Simulation summary

* Ti2GaC MAX phase (No. 194): r2SCAN volume 13.6 Å³/atom